diamond(001) contacted by ScAu
functional: r2SCAN with HSE06 band edges
remark: this method failed its lab check
electron injection barrier: 4.37 eV
hole injection barrier: 0.93 eV

hexagonal Si$_{3}$N$_{4}$(11-20)/CdGeAs$_{2}$(101) interface
functional: r2SCAN+rVV10 with HSE06 band edges
band offset VBM(Si$_{3}$N$_{4}$) − VBM(CdGeAs$_{2}$): -0.69 eV
band offset CBM(Si$_{3}$N$_{4}$) − CBM(CdGeAs$_{2}$): 4.64 eV

Fm-3m TiC(100) on C2/m Lu2Si2O7(110)
functional: r2SCAN+rVV10
remark: this method failed a lab check: work of separation
work of separation: 0.97 J/m²

junction between Al$_{0.75}$Ga$_{0.25}$As$_{0.9375}$P$_{0.0625}$ and GaAs, coherently strained to (001)-oriented GaAs
functional: HSE06 with spin–orbit coupling
band offset CBM(GaAs) − CBM(Al$_{0.75}$Ga$_{0.25}$As$_{0.9375}$P$_{0.0625}$): -0.201 eV
band offset VBM(Al$_{0.75}$Ga$_{0.25}$As$_{0.9375}$P$_{0.0625}$) − VBM(GaAs): -0.464 eV
computed band gap E$_{g}$ of Al$_{0.75}$Ga$_{0.25}$As$_{0.9375}$P$_{0.0625}$: 1.969 eV
computed band gap E$_{g}$ of GaAs: 1.304 eV

Pt(001)/BaF$_{2}$(110) (fluorite structure)
functional: r2SCAN+rVV10
remark: this method failed a lab check: a work of adhesion's change between two substrates
work of separation: 0.49 J/m²
interfacial work of adhesion (bounded above by 2γ of the metal): 0.49 J/m²
contact angle (CA): 143 °

Si(110) contacted by TaSi$_{2}$, with interfacial Cl
functional: r2SCAN with HSE06 band edges
remark: this method failed its lab check
electron injection barrier: 0.33 eV
hole injection barrier: 0.79 eV

1L-TeO$_{2}$/1L-SnS$_{2}$
functional: r2SCAN+rVV10 with HSE06 band edges
remark: this method failed a lab check: barrier for holes
band offset VBM(SnS$_{2}$) − VBM(TeO$_{2}$): -0.760 eV

PtGe(001) on rhombohedral CuAlO$_{2}$(01-12)
functional: r2SCAN+rVV10
remark: this method failed a lab check: work of separation
work of separation: 0.84 J/m²

CuBr(110) on AlGaAs$_{2}$(100) [zincblende (110)]
functional: r2SCAN+rVV10
work of separation: 1.07 J/m²
minimum distance across the interface: 2.29 angstrom
interfacial dipole: -0.26 eV

crystalline Nb$_{3}$Be/a-HfO$_{2}$, with 7 interfacial O atoms per nm²
functional: r2SCAN with HSE06 band edges
remark: a learned potential made the glass; doubtful
hole injection barrier: 4.117 eV

Co$_{2}$FeSi(110) deposited on AlP(110)
functional: r2SCAN+rVV10 with HSE06 band edges
remark: this method failed a lab check: a barrier's change between two metals on one substrate
electron injection barrier: 0.15 eV
hole injection barrier: 2.11 eV

NbGe2 on O-terminated diamond(110)
functional: DFT (r2SCAN)
interfacial energy: -0.99 J/m²